First-principles data

Zr3AlS [Cmcm], neutral Zr vacancy (15-fold site), 30-atom cell by r²SCAN+SOC -> mean density of states in a window of roughly ±0.4 eV centred on EF 0.640 states/eV per atom
tetragonal UAsTe [No. 129] by PBEsol+SOC -> mean density of states in a window of roughly ±0.4 eV centred on EF 1.865 states/eV per atom, highest spin magnetic moment among all atomic sites 1.715 Bohr magnetons, maximum magnitude of the site-projected orbital moment 2.667 Bohr magnetons; vs observed: UAsTe (UGeTe type, I4/mmm): ordered moment = 1.6 μB (for U)
tetragonal Hg4Pd5 [No. 139] by OFR2 -> mean density of states in a window of roughly ±0.4 eV centred on EF 0.466 states/eV per atom
orthorhombic AuCu4Sn3 [No. 25], neutral Sn vacancy (V_Sn) (site 1 of 3), supercell size: 32 atoms by GAM -> mean density of states in a window of roughly ±0.4 eV centred on EF 0.416 states/eV per atom
Sr3InO [Pm-3m], Cd substituting for In, 1 in 8 by DFT-PBEsol -> mean density of states in a window of roughly ±0.4 eV centred on EF 0.659 states/eV per atom
tetragonal Zr2Fe2In [No. 127], Ta substituting for Zr (Ta_Zr), substitution level 1/12 by DFT-r2SCAN -> mean density of states in a window of roughly ±0.4 eV centred on EF 0.704 states/eV per atom, spin polarization around the Fermi energy -8.58 %, total spin magnetic moment of the cell 20.51 Bohr magnetons, highest spin magnetic moment among all atomic sites 2.355 Bohr magnetons
orthorhombic Ir2NiCu2Al5 [No. 38], Si substituting for Al (Si_Al) (next to 6 Al, 6 Cu and 2 Ni), substitution level 1/20 by DFT (LDA) -> mean density of states in a window of roughly ±0.4 eV centred on EF 0.308 states/eV per atom
monoclinic SnGe5 [No. 11], Ga substituting for Sn (Ga_Sn), substitution level 1/8 by optB88-vdW -> mean density of states in a window of roughly ±0.4 eV centred on EF 0.116 states/eV per atom
SrScPt2In [I-4m2], Hg substituting for In, 1 in 5 by DFT-HSE06 -> mean density of states in a window of roughly ±0.4 eV centred on EF 0.486 states/eV per atom
tetragonal SrAgO2 [No. 123], N substituting for O (N_O), substitution level 1/16 by DFT-PBEsol -> mean density of states in a window of roughly ±0.4 eV centred on EF 0.299 states/eV per atom
Y3PSb2 [C2/m] by DFT (LDA) -> mean density of states in a window of roughly ±0.4 eV centred on EF 0.189 states/eV per atom
monoclinic Hf3ZrGaSi [No. 5] by DFT-PBEsol -> mean density of states in a window of roughly ±0.4 eV centred on EF 0.780 states/eV per atom, Hill shear modulus 81.33 GPa, polycrystalline Young's modulus (Hill) 202.7 GPa, maximum zone-centre vibrational frequency of the computational cell 318.5 cm⁻¹, energy relative to the composition-weighted average of Zr4GaSi and Hf4GaSi in their I422 forms 2.105 meV per atom, isotropic Poisson ratio (VRH) 0.246
tetragonal Pt2Pd [No. 139] by SCAN+rVV10 -> mean density of states in a window of roughly ±0.4 eV centred on EF 1.459 states/eV per atom
rhombohedral Sc8Bi3AsTe4 [No. 166], neutral Bi vacancy (V_Bi), supercell size: 32 atoms by r²SCAN+SOC -> mean density of states in a window of roughly ±0.4 eV centred on EF 0.610 states/eV per atom
SrCaPt8B2 [P6/mmm] by DFT-HSE06 -> mean density of states in a window of roughly ±0.4 eV centred on EF 0.345 states/eV per atom, C11 146.4 GPa, C12 216.0 GPa, C13 132.4 GPa, C33 303.4 GPa, C44 52.99 GPa
cubic Ca2Rh6B [No. 225], neutral B vacancy (V_B), supercell size: 36 atoms by HISS -> mean density of states in a window of roughly ±0.4 eV centred on EF 0.407 states/eV per atom